Computed values

Fe6Ga2Al (C2/m) / r2SCAN+DMFT at 600 K with a fixed double counting, paramagnetic, from the conductivity under 0.5 eV / DMFT plasma frequency from the optical conductivity below 0.5 eV 4.00 eV
CaAg10Al2 (Immm), (101) surface / r2SCAN meta-GGA / surface energy 0.98 J/m2
Sc3MgAu4 (Im-3m) / r2SCAN+rVV10 / V/N 18.7 A^3/atom
antiperovskite La3SnN / r2SCAN, from the optical spectrum / free-carrier plasma frequency ωp 4.13 eV
NiWO4 (P2/c) / HSE06 hybrid DFT / net spin moment 0.00 μB per atom
pyrochlore Bi2Sn2O7 (Fd-3m) / an optimally tuned hybrid (PBE-based, with a spin-orbit correction) / computed smallest vertical gap minus fundamental gap at the optimally tuned hybrid level 0.31 eV
Pb3TiO5 (P21) / HSE06 hybrid DFT / computed min. direct gap 3.82 eV / crystal density 7.33 g/cm³ / energy relative to the most stable decomposition products 19 meV atom⁻¹
chalcopyrite lithium gallium telluride (I-42d) / a thermal average over PBEsol's bands (fitted to HSE06's, with spin-orbit coupling) / electron conductivity mass m*c from the HSE06 band structure 0.843 mₑ
ε-cobalt (P4132) / r2SCAN, with independent particles / thin-film extinction coefficient (k) at λ = 193 nm 1.38 / n_film(193 nm) 1.22
Ni3Sn4 (C2/m) / DFT (PBEsol) / net spin moment 0.00 μB per atom
La2ZnO4 (Pnma) / r2SCAN+rVV10 / crystal density 5.68 g/cm³ / energy relative to the most stable decomposition products 56 meV atom⁻¹ / cohesive energy Ec 6.17 eV atom⁻¹
Mn2Rh (I4/mmm) / r2SCAN, harmonic / r2SCAN-calculated lowest optical vibrational frequency at Γ (minus sign for imaginary modes) 193 cm-1 / highest optical phonon frequency at the Gamma point calculated with r2SCAN without LO/TO splitting 263 cm-1 / lowest phonon frequency at cell-doubling wave vectors from r2SCAN (negative values denote imaginary modes) 105 cm-1 / max. imag. phonon freq. (r2SCAN, listed as negative, 0 if none) 0 cm-1 / upper limit of the r2SCAN phonon spectrum 263 cm-1 / mode-averaged phonon frequency ω_avg from the r2SCAN meta-GGA 182 cm-1
CsErTe2 (P63/mmc) / r2SCAN+rVV10 (remark: 4f moments left out) / net spin moment 0.00 μB per atom
gallium subsulfide (P-3m1) / isotropic Eliashberg theory in r2SCAN / superconducting critical temperature Tc from the isotropic Eliashberg equations 6.7 K
Cu2HfGa (Fm-3m), (331) surface / r2SCAN meta-GGA / workfunction 4.70 eV
Cd4TeSe3 (Pmm2) / G0W0@r2SCAN, with spin-orbit coupling where it matters, at 300 K / DOS mass of electrons mde from G0W0 quasiparticle bands 0.11 mₑ